Calculated properties

Within HSE06 hybrid DFT, a neutral missing Ir atom in SrRu2IrGa4 in #166 (32 atoms per supercell, pure elements as reference) (remark: doubtful: it includes the strain energy of another functional's geometry) is found to have an energy of formation of 1.1 eV. Within HSE06 hybrid DFT, a neutral missing Hf atom in a sheet of HfZrS4 (24 atoms per supercell, pure elements as reference) (remark: doubtful: it includes the strain energy of another functional's geometry) is found to have an energy of formation of 8.0 eV.